With HSE06, we obtain for a Si vacancy near the interface of SiO2 on Si0.75Ge0.25(001) strained to Si (0.9 Å into the Si0.75Ge0.25 from interface 1, at a site bonded to 2 O + 2 Si) (remark: one site in one model; shallow levels aren't counted; the defect moves or rebonds away from this site; includes a wider rearrangement of the stack) an equilibrium trap charge state with the Fermi level at E_v of Si₀.₇₅Ge₀.₂₅ of 0.00 e and a stable charge q at the Si₀.₇₅Ge₀.₂₅ conduction-band edge Fermi level position of -1 e. With HISS, we obtain for interstitial hydrogen near the interface of a HfO₂/SiO₂ stack on Si₀.₇₅Ge₀.₂₅(001) strained to the Si lattice (0.3 Å into the amorphous SiO2 from interface 4, the lower (001) face of Si0.75Ge0.25 against SiO2, bonded to 1 O at charge +1, bonded to 1 Si at charge -1) (remark: one site in one model; shallow levels aren't counted; its depth differs with its charge) an equilibrium trap charge state with the Fermi level at E_v of Si₀.₇₅Ge₀.₂₅ of 1 e and a stable charge q at the Si₀.₇₅Ge₀.₂₅ conduction-band edge Fermi level position of -1 e.